Relaxed structures from a DFT study of interstitial Cu at the In core of the 30° Shockley partial in InP (F-43m)

They can include metastable forms and reference structures, such as a clean host or a free molecule. Learned potentials proposed many of the starting structures, and made any amorphous part.

The defect in the dipole's cell (CuIn288P288, charge +1), relaxed in r2SCAN:
577
Lattice="22.3452 -20.4671 0.9988 21.172 20.4671 -0.9253 0 0 16.707" pbc="T T T"
P 13.006 9.79 -0.404
In 27.546 7.221 -0.259
P 27.513 9.775 -0.258
In 15.436 10.628 -0.274
In 29.903 10.653 -0.341
P 17.894 6.389 -0.228
P 25.143 6.374 -0.199
In 20.312 7.228 -0.194
P 20.285 9.783 -0.207
In 22.697 10.63 -0.204
P 15.47 13.19 -0.246
P 22.7 13.186 -0.162
In 17.894 14.04 -0.17
In 25.105 14.037 -0.198
In 25.215 3.821 -0.138
P 17.969 16.598 -0.074
P 25.131 16.592 -0.113
In 20.393 17.469 -0.054
In 15.857 0.444 0.034
In 22.933 0.415 0.02
P 13.521 -0.477 0.14
In 27.983 -3.014 0.243
In 13.548 -3.032 0.295
P 30.529 -7.229 0.395
P 32.991 -3.755 0.406
In 11.176 -6.563 0.486
In 32.953 -6.342 0.493
P 11.226 -4.048 0.496
P 8.736 -7.275 0.621
In 6.346 -3.002 0.741
In 35.433 -2.931 0.86
P 6.395 -0.439 0.875
In 4.061 0.471 0.996
P 42.967 -0.44 1.103
In 40.575 0.423 1.171
P 4.408 3.006 1.248
P 35.618 -0.395 1.285
In 6.86 3.835 1.308
P 6.921 6.391 1.423
In 35.946 3.9 1.544
P 9.976 -0.635 1.633
P 35.973 6.447 1.564
In 9.36 7.206 1.619
P 11.892 2.924 1.719
P 33.537 3.145 1.717
In 31.127 7.327 1.736
P 31.126 9.862 1.739
In 11.796 10.667 1.668
In 14.302 3.828 1.844
P 14.244 6.385 1.764
P 28.768 6.367 1.813
P 16.654 9.786 1.825
In 26.31 10.628 1.838
P 26.447 2.968 1.942
In 28.857 3.802 1.875
P 21.524 6.377 1.901
In 16.669 7.228 1.851
In 23.933 7.226 1.889
P 23.903 9.78 1.881
In 19.075 10.632 1.88
P 19.094 13.19 1.921
P 26.306 13.183 1.876
In 21.508 14.045 1.936
P 31.272 -0.475 2
P 19.183 2.977 1.951
In 21.595 3.823 1.966
P 21.569 16.602 2.031
In 23.979 17.469 2.002
P 24.159 -0.446 2.111
In 12.244 0.413 2.144
In 19.343 0.428 2.132
In 26.549 0.415 2.088
P 16.944 -0.425 2.184
P 19.533 -17.484 2.304
In 21.941 -16.618 2.254
P 22.005 -14.061 2.337
In 24.421 -13.211 2.343
In 21.994 -6.393 2.342
P 21.924 -3.838 2.264
In 17.101 -2.978 2.3
In 24.336 -2.997 2.275
In 33.508 0.665 2.326
In 17.208 -13.186 2.403
P 24.443 -10.652 2.374
P 17.203 -10.634 2.429
In 19.612 -9.791 2.379
In 26.864 -9.811 2.42
P 26.853 -7.251 2.388
P 19.582 -7.236 2.36
In 14.753 -6.399 2.45
P 14.708 -3.843 2.41
P 29.228 -3.847 2.365
In 31.649 -2.977 2.424
In 29.275 -6.407 2.466
In 9.963 -3.099 2.479
P 31.727 -10.685 2.564
In 12.378 -9.809 2.572
P 12.357 -7.261 2.611
P 34.167 -7.224 2.609
In 7.531 -6.429 2.718
In 36.602 -6.404 2.831
P 7.559 -3.879 2.778
In 7.826 0.433 2.805
P 36.666 -3.843 2.927
In 39.114 -3.01 3.021
P 2.977 -0.438 3.103
P 39.373 -0.46 3.239
In 0.59 0.436 3.164
In 36.985 0.374 3.353
P 8.135 2.932 3.38
P 37.109 2.957 3.587
In 10.593 3.727 3.746
P 10.584 6.311 3.73
In 34.776 7.281 3.67
In 32.384 3.998 3.832
P 32.346 6.524 3.801
In 13.001 7.212 3.836
P 13.007 9.786 3.776
In 29.918 10.676 3.84
In 27.556 7.229 3.906
P 27.526 9.787 3.913
In 15.432 10.635 3.903
P 15.458 13.198 3.931
P 15.525 2.972 3.969
P 30.048 2.959 3.961
In 17.952 3.819 4.025
In 25.224 3.824 4.025
P 17.887 6.375 3.95
P 25.151 6.379 3.971
In 20.306 7.223 3.984
P 20.287 9.781 3.969
In 22.7 10.634 3.973
P 22.716 13.193 4.013
In 17.884 14.04 4.012
In 25.125 14.053 3.978
In 30.116 0.38 4.119
P 22.821 2.971 4.056
P 17.949 16.597 4.116
P 25.192 16.614 4.062
In 20.369 17.464 4.128
P 27.728 -0.456 4.197
P 20.575 -0.438 4.208
In 15.658 0.428 4.236
In 22.964 0.42 4.19
P 23.133 -17.474 4.34
In 25.553 -16.611 4.344
In 20.717 -2.989 4.348
In 18.328 -16.625 4.403
P 25.628 -14.054 4.436
In 20.8 -13.207 4.432
P 23.206 -7.243 4.438
P 18.316 -3.839 4.381
P 25.559 -3.849 4.381
In 27.975 -3.001 4.426
P 13.22 -0.432 4.37
P 18.391 -14.063 4.477
In 28.053 -13.21 4.503
P 20.813 -10.648 4.465
P 28.09 -10.647 4.52
In 16.005 -9.793 4.529
In 23.227 -9.801 4.459
P 15.975 -7.244 4.521
In 18.378 -6.392 4.451
In 25.625 -6.406 4.465
In 13.475 -2.983 4.477
P 13.603 -10.647 4.626
In 30.518 -9.801 4.633
P 30.533 -7.226 4.572
P 32.993 -3.739 4.559
In 11.114 -6.353 4.674
In 32.953 -6.325 4.667
P 11.057 -3.763 4.69
P 8.729 -7.243 4.801
In 6.434 -2.995 4.909
In 35.461 -2.973 5.023
P 6.74 -0.436 4.998
In 4.296 0.43 5.138
In 33.591 0.659 5.131
P 42.886 -0.444 5.293
In 40.499 0.428 5.371
P 4.446 2.984 5.415
P 35.834 -0.47 5.479
In 6.884 3.818 5.465
P 6.933 6.381 5.586
In 35.96 3.903 5.686
P 35.98 6.449 5.743
In 9.364 7.206 5.788
In 11.795 10.67 5.843
P 11.841 2.889 5.926
P 33.574 3.104 5.875
P 14.23 6.361 5.947
In 31.133 7.311 5.903
P 31.126 9.85 5.914
In 14.273 3.797 6.033
In 28.807 3.835 6.017
P 28.756 6.392 5.992
In 16.657 7.216 6.026
P 16.65 9.777 5.998
In 26.309 10.62 6.01
P 19.191 2.976 6.124
P 26.416 2.97 6.122
In 21.602 3.822 6.136
P 21.526 6.376 6.075
In 23.936 7.222 6.06
P 23.902 9.776 6.056
In 19.072 10.625 6.055
P 19.097 13.184 6.092
P 26.299 13.174 6.057
In 21.511 14.044 6.107
P 31.474 -0.387 6.182
P 21.577 16.602 6.195
In 23.986 17.479 6.159
P 16.964 -0.435 6.282
P 24.142 -0.447 6.299
In 19.357 0.426 6.268
In 26.528 0.416 6.267
In 21.928 -16.614 6.433
P 19.518 -17.481 6.481
P 22.001 -14.056 6.516
In 24.416 -13.198 6.522
P 19.58 -7.235 6.545
In 21.992 -6.394 6.523
P 14.709 -3.854 6.536
P 21.922 -3.839 6.451
P 29.258 -3.818 6.533
In 17.1 -2.987 6.457
In 24.333 -2.997 6.455
In 17.211 -13.184 6.577
P 17.204 -10.632 6.614
P 24.446 -10.641 6.55
In 19.613 -9.79 6.559
In 26.868 -9.799 6.599
P 26.865 -7.237 6.564
In 14.758 -6.408 6.607
In 29.289 -6.383 6.639
In 31.679 -2.914 6.579
In 12.102 0.406 6.565
P 31.729 -10.686 6.738
In 12.374 -9.817 6.706
P 12.359 -7.271 6.701
P 34.163 -7.221 6.783
In 7.523 -6.442 6.91
In 9.926 -3.098 6.92
In 36.598 -6.406 7.019
P 7.527 -3.897 7.001
P 36.651 -3.847 7.128
In 39.091 -2.996 7.208
P 3.009 -0.426 7.191
In 7.682 0.45 7.232
In 0.614 0.437 7.279
P 39.315 -0.443 7.46
In 36.929 0.455 7.592
P 8.091 2.969 7.582
P 9.932 -0.626 7.744
P 37.105 3.008 7.767
In 34.763 7.29 7.84
In 10.561 3.747 7.943
In 32.354 3.921 7.945
P 10.575 6.326 7.909
P 32.352 6.469 7.959
In 12.997 7.218 8.012
P 13.006 9.791 7.952
In 29.905 10.651 8.013
P 15.556 2.977 8.142
P 29.995 3.004 8.115
P 17.895 6.389 8.125
In 27.542 7.226 8.087
P 20.285 9.782 8.146
P 27.512 9.779 8.093
In 15.436 10.629 8.079
In 22.698 10.629 8.149
P 15.469 13.191 8.106
In 30.159 0.457 8.191
P 22.807 2.967 8.239
In 17.969 3.838 8.195
In 25.208 3.821 8.207
P 25.14 6.375 8.152
In 20.313 7.227 8.159
P 22.7 13.185 8.191
In 17.894 14.039 8.182
In 25.105 14.035 8.155
P 25.131 16.591 8.241
P 27.776 -0.438 8.337
P 17.969 16.598 8.277
In 20.393 17.469 8.299
P 20.53 -0.433 8.392
In 15.857 0.444 8.388
In 22.932 0.414 8.373
P 23.139 -17.474 8.507
In 25.562 -16.612 8.503
In 20.699 -2.984 8.526
P 13.52 -0.478 8.494
In 18.337 -16.615 8.586
P 25.632 -14.056 8.602
In 20.803 -13.203 8.612
P 20.819 -10.645 8.642
In 23.232 -9.797 8.638
P 23.215 -7.24 8.614
In 18.363 -6.388 8.63
In 25.632 -6.397 8.64
P 18.293 -3.832 8.561
P 25.574 -3.839 8.554
In 13.548 -3.032 8.649
In 27.991 -2.983 8.588
P 18.395 -14.056 8.655
In 28.06 -13.221 8.67
P 28.091 -10.656 8.694
In 15.987 -9.79 8.706
P 15.955 -7.235 8.702
P 30.529 -7.229 8.748
P 32.975 -3.745 8.731
P 13.575 -10.624 8.802
In 30.517 -9.804 8.807
In 11.176 -6.564 8.841
In 32.949 -6.328 8.842
P 11.226 -4.049 8.851
P 8.736 -7.277 8.976
In 6.346 -3 9.095
In 35.417 -2.941 9.201
P 6.394 -0.438 9.229
In 4.061 0.472 9.35
P 42.967 -0.44 9.454
In 40.576 0.426 9.517
P 35.637 -0.403 9.627
P 4.408 3.006 9.603
In 6.86 3.836 9.662
P 6.922 6.392 9.777
In 35.938 3.897 9.872
P 35.971 6.443 9.911
P 9.976 -0.635 9.987
P 33.521 3.155 10.038
In 9.36 7.207 9.973
In 31.139 7.3 10.048
In 11.795 10.673 10.022
P 11.893 2.924 10.072
P 14.245 6.385 10.118
P 31.128 9.842 10.085
In 14.303 3.828 10.197
In 28.804 3.841 10.211
P 28.757 6.396 10.171
In 16.67 7.229 10.204
In 23.933 7.225 10.241
P 16.655 9.787 10.178
P 23.903 9.78 10.235
In 19.075 10.632 10.233
In 26.31 10.628 10.191
P 26.305 13.183 10.229
P 31.26 -0.458 10.309
P 19.183 2.976 10.306
P 26.417 2.971 10.3
In 21.595 3.823 10.319
P 21.524 6.377 10.255
P 19.094 13.19 10.274
In 21.508 14.044 10.289
In 26.56 0.417 10.411
P 21.568 16.602 10.384
In 23.979 17.469 10.355
P 16.942 -0.426 10.538
P 24.166 -0.444 10.459
In 12.244 0.413 10.498
In 19.341 0.428 10.485
In 33.499 0.675 10.542
In 21.937 -16.617 10.609
P 21.928 -3.837 10.618
In 24.34 -2.994 10.625
P 19.528 -17.482 10.658
P 22.005 -14.06 10.692
In 24.422 -13.209 10.698
P 24.445 -10.65 10.728
In 19.611 -9.792 10.731
P 19.583 -7.237 10.713
P 26.856 -7.247 10.741
In 21.995 -6.392 10.695
P 29.232 -3.838 10.711
In 17.1 -2.979 10.654
In 17.205 -13.187 10.752
P 17.202 -10.635 10.782
In 26.866 -9.807 10.773
In 14.752 -6.402 10.803
In 29.278 -6.399 10.816
P 14.707 -3.846 10.764
In 9.962 -3.099 10.833
In 31.651 -2.96 10.753
P 31.728 -10.683 10.918
In 12.375 -9.816 10.922
P 12.357 -7.267 10.965
P 34.164 -7.215 10.959
In 7.53 -6.428 11.07
P 7.559 -3.879 11.132
In 36.602 -6.404 11.182
In 7.826 0.433 11.159
P 36.663 -3.843 11.271
In 39.113 -3.014 11.371
P 2.976 -0.438 11.457
In 0.589 0.436 11.517
P 39.384 -0.464 11.588
In 37.002 0.368 11.697
P 8.136 2.933 11.733
P 37.088 2.952 11.931
In 34.776 7.27 12.016
In 10.593 3.728 12.1
In 32.346 4.001 12.139
P 10.585 6.312 12.083
P 32.341 6.524 12.141
P 13.007 9.788 12.128
In 13.002 7.214 12.188
In 29.919 10.673 12.18
P 15.526 2.972 12.323
P 30.015 2.981 12.291
P 17.888 6.375 12.304
P 25.148 6.382 12.328
In 20.307 7.223 12.338
In 27.549 7.239 12.263
P 20.287 9.781 12.323
P 27.524 9.794 12.271
In 15.433 10.636 12.256
In 22.7 10.634 12.327
P 15.457 13.2 12.284
In 25.125 14.052 12.332
In 30.094 0.412 12.406
P 22.816 2.971 12.415
In 17.953 3.819 12.379
In 25.215 3.828 12.385
P 22.716 13.193 12.367
In 17.884 14.039 12.365
P 25.192 16.614 12.415
P 27.723 -0.453 12.536
In 22.964 0.42 12.536
P 17.947 16.597 12.468
In 20.368 17.464 12.481
P 20.575 -0.438 12.559
In 15.658 0.428 12.59
P 23.132 -17.473 12.693
In 25.553 -16.61 12.698
P 18.316 -3.841 12.735
P 25.566 -3.846 12.734
In 20.717 -2.99 12.7
P 13.22 -0.433 12.723
In 18.316 -16.628 12.755
P 18.385 -14.066 12.829
P 25.629 -14.053 12.79
In 20.797 -13.209 12.786
P 20.811 -10.649 12.818
In 23.227 -9.801 12.813
P 23.208 -7.243 12.791
In 18.377 -6.394 12.804
In 25.627 -6.404 12.818
In 13.475 -2.983 12.83
In 27.984 -2.996 12.773
In 28.054 -13.207 12.857
P 28.092 -10.644 12.873
In 16.002 -9.797 12.881
P 15.974 -7.247 12.874
P 30.534 -7.22 12.924
P 32.992 -3.719 12.91
P 13.602 -10.657 12.978
In 30.519 -9.796 12.986
In 11.114 -6.353 13.025
In 32.954 -6.315 13.018
P 11.058 -3.763 13.044
P 8.73 -7.245 13.15
In 6.434 -2.995 13.262
In 33.668 0.602 13.321
In 35.471 -2.986 13.376
P 6.739 -0.436 13.352
In 4.295 0.43 13.492
P 42.885 -0.443 13.647
In 40.497 0.427 13.727
P 35.879 -0.487 13.839
P 4.446 2.984 13.768
In 6.885 3.819 13.818
P 6.933 6.381 13.939
In 35.976 3.863 14.061
P 35.962 6.417 14.095
In 9.364 7.206 14.141
P 33.521 3.136 14.23
In 31.119 7.325 14.226
In 11.796 10.671 14.195
P 11.841 2.889 14.28
P 14.23 6.362 14.299
P 28.754 6.389 14.349
P 31.124 9.861 14.262
In 14.273 3.797 14.386
In 28.818 3.833 14.377
P 21.526 6.377 14.43
In 16.657 7.217 14.379
In 23.935 7.223 14.417
P 16.65 9.778 14.351
P 23.902 9.778 14.412
In 19.072 10.626 14.408
In 26.308 10.622 14.368
P 19.096 13.185 14.446
P 26.299 13.176 14.412
P 31.429 -0.404 14.498
P 19.191 2.976 14.479
P 26.423 2.976 14.482
In 21.601 3.823 14.494
In 21.51 14.044 14.46
P 21.576 16.602 14.548
In 23.985 17.479 14.512
P 16.966 -0.435 14.635
P 24.137 -0.448 14.649
In 19.359 0.427 14.621
In 26.516 0.425 14.597
P 19.512 -17.481 14.832
In 21.925 -16.614 14.785
P 21.921 -3.841 14.803
In 17.101 -2.986 14.809
In 24.332 -2.999 14.805
P 22 -14.057 14.869
In 17.199 -13.199 14.929
In 24.415 -13.198 14.875
P 24.447 -10.64 14.904
In 19.608 -9.797 14.912
P 19.578 -7.241 14.898
P 26.869 -7.232 14.918
In 21.99 -6.397 14.876
P 14.709 -3.854 14.889
P 29.27 -3.804 14.889
In 12.102 0.406 14.919
P 17.197 -10.644 14.967
In 26.871 -9.796 14.952
In 14.758 -6.407 14.96
In 29.294 -6.378 14.993
In 31.714 -2.957 14.975
P 31.729 -10.685 15.091
In 12.376 -9.816 15.054
P 12.359 -7.27 15.053
P 34.163 -7.219 15.133
Cu 32.021 1.676 15.18
In 7.524 -6.444 15.26
In 9.926 -3.098 15.272
In 36.599 -6.409 15.375
P 7.527 -3.899 15.353
P 36.652 -3.849 15.488
P 3.008 -0.426 15.545
In 39.093 -2.999 15.563
In 0.613 0.437 15.633
In 7.682 0.45 15.585
P 39.316 -0.445 15.818
P 8.091 2.969 15.935
In 36.931 0.448 15.975
P 9.932 -0.626 16.097
P 37.108 2.999 16.143
In 34.791 7.31 16.197
In 10.561 3.747 16.296
P 10.575 6.325 16.262
P 32.346 6.579 16.319
P 30.069 2.955 16.438
In 32.4 4.085 16.407
In 12.997 7.217 16.365
P 15.555 2.978 16.496
In 17.968 3.838 16.55
In 30.078 0.343 16.633
P 22.813 2.968 16.595
P 27.703 -0.468 16.692
P 20.532 -0.432 16.745
P 23.139 -17.474 16.857
In 18.342 -16.616 16.941
In 25.562 -16.613 16.855
P 18.294 -3.83 16.914
P 25.564 -3.849 16.908
In 20.7 -2.983 16.878
P 18.39 -14.058 17.009
P 25.631 -14.056 16.955
In 20.8 -13.205 16.965
In 28.06 -13.222 17.023
P 28.091 -10.656 17.047
P 20.816 -10.648 16.995
In 23.23 -9.801 16.991
P 23.21 -7.245 16.967
In 18.366 -6.385 16.983
In 25.628 -6.406 16.994
In 15.994 -9.783 17.059
P 15.957 -7.229 17.055
P 13.581 -10.609 17.154
In 30.517 -9.806 17.16
